[r2SCAN+rVV10] short-circuited VN(111)/Hf₀.₅Zr₀.₅O₂(111)/VN(111) capacitor with a ferroelectric Pca2_1 film and N-terminated electrodes, 6 cation planes thick, ordered alloy, rock-salt VN strained to fit the film, abrupt single-domain model, polarization counted from cubic fluorite, at the interface that the polarization points away from (remark: not checked against measurements; the electrode is strained by up to 6.9%; an electrode reconstructed): surface density of contacts between the film's Zr and the electrode's V = 2.2 per nm², shortest Zr(film)–V(electrode) distance = 3.67 Å, interatomic distance averaged over Zr(film)···V(electrode) contacts = 3.67 Å